At the DFT (PBEsol) level, BaY₃Ru (101̄0) (space group P6₃/mmc, hexagonal) (d_slab = 20.2 Å) shows a work function of 2.75 eV.